Calculated properties

At the rev-vdW-DF2 level, COOH* → CO₂* + H* on the Mo/Si-terminated (110) surface of tetragonal MoSi₂ (remark: not checked against measurements) shows a reaction energy at infinite separation of the adsorbed species of -0.31 eV.
At the RPBE//rev-vdW-DF2 level, the reaction Ru(CH2C(CH)CH2)* → Ru* + CH2C(CH)CH2* on Ru/Si-terminated CsCl-type RuSi(110) (remark: this method puts whole depositions too far uphill) shows a reaction energy at infinite separation of the adsorbed species of 1.23 eV.
At the rev-vdW-DF2 level, the reaction Mo(Cp)* + H* → Mo* + CpH* on Mo(111) (remark: this method puts whole depositions too far uphill) shows a reaction energy at infinite separation of the adsorbed species of 1.14 eV.
At the RPBE//r2SCAN+rVV10 level, the reaction Ru(chd)(CO)3 → Ru(chd)(CO)2* + CO* (Ru(chd)(CO)3 = tricarbonyl(1,3-cyclohexadiene)ruthenium) on bare Ru(0001) surface (1.01 nm² surface unit cell) (remark: not checked against measurements) shows a ΔE_r for forming the adsorbed products from the non-interacting reactants, with the surface annealed of -1.74 eV.
At the RPBE//rev-vdW-DF2 level, the elementary step chain-C6* → CCCC* + C2* on NbSi₂(101̄2) (Si termination) (chain-C6: a chain of bare carbon atoms) (remark: not checked against measurements) shows a reaction energy at infinite separation of the adsorbed species of -0.07 eV.
According to rev-vdW-DF2, the reaction W((CH3)3CN)2(N(CH3)2)2* → W((CH3)3CN)2(N(CH3)2)* + N(CH3)2* on Si-terminated tetragonal WSi2(112) (remark: this method puts whole depositions too far uphill) has a reaction energy at infinite separation of the adsorbed species of -1.49 eV.
At the r2SCAN+rVV10 level, the reaction [C2H5O]* + RuCp2 → C5H5* + [C2H5O]Ru(C5H5) (RuCp2 = bis(cyclopentadienyl)ruthenium) at a full inhibitor layer of ethanol (bound by EtOH → C2H5O* + ½ H2; 4.7 per nm²), less one molecule per cell, on bare Cu(111) surface (1.48 nm² surface unit cell) (remark: not checked against measurements) shows a ΔE_rxn (separated reactants → separated products) of 2.06 eV.
At the rev-vdW-DF2 level, CH₂C(a) → CH₂(a) + C(a) on the iridium (211) surface (remark: not checked against measurements) shows a reaction energy at infinite separation of the adsorbed species of 0.00 eV.
At the r2SCAN+rVV10//rev-vdW-DF2 level, Ti(NH₂)I₃(a) → Ti(NH₂)I₂(a) + I(a) on TiN(100)-N/Ti (remark: this method puts whole depositions too far uphill) shows a reaction energy at infinite separation of the adsorbed species of 0.59 eV.
At the r2SCAN+rVV10//rev-vdW-DF2 level, the elementary step Al(CH₃CH(CH₂)CH₃)2F* → Al(CH₃CH(CH₂)CH₃)2* + F* over the Al–Ni-terminated (110) surface of NiAl (remark: this method puts whole depositions too far uphill) shows a reaction energy at infinite separation of the adsorbed species of 0.71 eV.
According to ωB97M-V//r2SCAN+rVV10, the reaction CH3* + H* → CH2* + H2(g) (elimination from an adsorbed fragment; the group's H leaves with the other site's H) at an atom of a step's edge and the lower terrace's nearest (C-CH3 and Si-H) on 4H-polytype SiC, (0001) surface with bilayer steps, remaining dangling bonds terminated by H (surface cell area 2.62 nm²) (remark: not checked against measurements) has a reaction energy ΔE_r to the isolated products of 2.12 eV, a reaction energy with products still adsorbed of 2.06 eV and an E_des (product) of 0.06 eV.
According to rev-vdW-DF2//r2SCAN+rVV10, the etch step (*N)2SiF2 + HF(g) + iPrOH(g) → (*N)SiF3 + *NH + CH3(CH(CH3)(OH))(g) (HF breaking the Si-N back bond, with iPrOH as the proton's relay; once the site has reacted with 1 HF; the site also has a dative bond to *NH2) on β-Si₃N₄(0001) (NH₂: 6.0 nm⁻², NH: 6.0 nm⁻²) (1.50 nm² supercell) (remark: not checked against measurements; other bonds change too) has an E(separated products) − E(separated reactants) at the best site found of -1.27 eV.
According to RPBE//rev-vdW-DF2, the reaction CH2NH* → CH2N* + H* on Si-terminated MnP-type RhSi(011) (axes b < a < c) (remark: not checked against measurements) has a reaction energy at infinite separation of the adsorbed species of 0.14 eV.
At the HSE06-D3(BJ)//r2SCAN+rVV10 with a ωB97M-V cluster correction level, the etch step H(g) → H (on the site's own Si), with the surface's Ge-Si parted (the first reaction of H• near the Si-Ge dimer bond of (*Ge)2(*GeH)SiH; Ge in place of three of the site's Si neighbours) on silicon (100)-(2×1) with a single hydrogen on each dimer atom (surface unit cell of 1.18 nm²) (remark: not checked against measurements) shows a reaction energy with the separated reactants as the zero of energy of -1.17 eV.
According to rev-vdW-DF2, HCN(a) → CH(a) + N(a) on CoSi₂(110)-Co/Si (remark: not checked against measurements) has a reaction energy at infinite separation of the adsorbed species of -0.21 eV.
At the rev-vdW-DF2 level, the elementary step CH₃CNHCH₃* → CH₃CNHCH₂* + H* on the Ni-terminated (100) surface of δ-Ni₂Si (axes b < a < c) (remark: not checked against measurements) shows a reaction energy at infinite separation of the adsorbed species of 0.19 eV.
According to r2SCAN+rVV10, the reaction BuSH → SBu* + H* (by S-H scission, opening one of the surface's Si-Ge bonds; BuSH = butanethiol) on H/Si₀.₅Ge₀.₅(100)-(2×1) (two H per dimer, one on each atom) (1.22 nm² surface unit cell) (remark: not checked against measurements; one random arrangement of the alloy) has an energy change of reaction from isolated reactants to adsorbed products of -0.72 eV.
At the rev-vdW-DF2//r2SCAN+rVV10 level, the reaction O-H* + B2H6 → O-B2H5* + H2 on amorphous HfO₂ with 6.7 OH/nm² (1.19 nm² surface unit cell) (remark: not checked against measurements; one patch of a glass that a learned potential made; other bonds change too) shows an energy change of reaction from isolated reactants to adsorbed products of -0.68 eV, a ΔE_rxn (separated reactants → separated products) of -0.61 eV and a byproduct desorption energy, E_des of 0.07 eV.
At the r2SCAN+rVV10//rev-vdW-DF2 level, the elementary step Si(CH₃)₂(OH)* + * → Si(CH₃)₂* + OH* on W(110) (remark: not checked against measurements) shows a reaction energy at infinite separation of the adsorbed species of -0.20 eV.
At the RPBE//rev-vdW-DF2 level, the step in which adsorbed Co(CH₃)Cl and adsorbed H react to give adsorbed CoCl and adsorbed CH₄ on Co(0001) (remark: this method puts whole depositions too far uphill) shows a reaction energy at infinite separation of the adsorbed species of -0.53 eV.
At the HSE06-D3(BJ)//r2SCAN+rVV10 level, the etch step (*O)3SiF + HCl(g) → (*O)2SiClF + *OH (HCl breaking the Si-O back bond) on amorphous SiO2 with 1.4 free OH per nm² (at the Si that starts bonded to F at 1.58, O at 1.63, O at 1.63 and O at 1.65 Å, whose 1.65 Å bond breaks, 1.45 nm² cell) (remark: not checked against measurements; one patch of a glass that a learned potential made; one site of one small amorphous model; other bonds change too; the surface is metastable, as it has a lower form) shows a product energy minus the sum of the isolated reactant energies of -1.34 eV.
At the RPBE//rev-vdW-DF2 level, the reaction Al(CH3CH(CH2)CH3)2(N(CH3)2)* → Al(CH3CH(CH2)CH3)(N(CH3)2)* + CH3CH(CH2)CH3* on Al-terminated Al3Ta(110) (remark: this method puts whole depositions too far uphill) shows a reaction energy at infinite separation of the adsorbed species of -0.53 eV.
At the RPBE//rev-vdW-DF2 level, H loss from cyclic CH₂CH₂CH₂CH₂CH₂CH₂* to cyclic CH₂CH₂CH₂CH₂CH₂CH* and adsorbed H on Si-terminated Mo₃Si(110) (remark: not checked against measurements) shows a reaction energy at infinite separation of the adsorbed species of 0.62 eV.
According to optB88-vdW//rev-vdW-DF2, the reaction (CH3)3CNH* → (CH3)3CN* + H* on Mo/N-terminated β-Mo2N(001) (remark: not checked against measurements) has a reaction energy at infinite separation of the adsorbed species of -0.28 eV.
According to rev-vdW-DF2, the reaction SiH2N(CH3)2* → N(CH3)2* + SiH2* on Si-terminated Mo5Si3(110) (remark: not checked against measurements) has a reaction energy at infinite separation of the adsorbed species of -0.18 eV.
According to optB88-vdW//rev-vdW-DF2, the reaction cyclo[C(CH2CH3)(Si)CHCHCHCH]* → (EtCp)* + Si* on Si-terminated NiSi2(111) (remark: not checked against measurements) has a reaction energy at infinite separation of the adsorbed species of -0.36 eV.
At the RPBE//rev-vdW-DF2 level, the reaction Ti(C2H4)Cl3* → TiCl3* + C2H4* on Al-terminated γ-TiAl(110) (remark: this method puts whole depositions too far uphill; may include the slab's own magnetism) shows a reaction energy at infinite separation of the adsorbed species of 0.61 eV.
According to HSE06-D3(BJ)//r2SCAN+rVV10, the reaction O-H* + SiMe3(NMe2) → O-SiMe3* + HNMe2 (SiMe3(NMe2) = (dimethylamino)trimethylsilane) on amorphous TiO₂ with 4.1 OH/nm² (1.46 nm² surface unit cell) (remark: not checked against measurements; one patch of a glass that a learned potential made) has an energy change of reaction from isolated reactants to adsorbed products of -1.78 eV, a ΔE_rxn (separated reactants → separated products) of -1.38 eV and a byproduct desorption energy, E_des of 0.39 eV.
According to RPBE//rev-vdW-DF2, the dissociation of SiClI₂* into SiClI* and I* on the Si-terminated TiSi(210) surface (lattice parameters b < c < a) (remark: not checked against measurements) has a reaction energy at infinite separation of the adsorbed species of 0.04 eV.
According to optB88-vdW//rev-vdW-DF2, the reaction CH3NH2* → CH3NH* + H* on Si-terminated TaSi2(10-12) (remark: not checked against measurements) has a reaction energy at infinite separation of the adsorbed species of -0.73 eV.
According to RPBE//rev-vdW-DF2, *AlF₃ → *AlF₂ + *F over Rh(211) (remark: this method puts whole depositions too far uphill) has a reaction energy at infinite separation of the adsorbed species of 0.42 eV.
At the r2SCAN+rVV10//rev-vdW-DF2 level, the reaction CpH* → (Cp)* + H* on Si-terminated IrSi(011) (axes b < a < c) (remark: not checked against measurements) shows a reaction energy at infinite separation of the adsorbed species of 0.36 eV.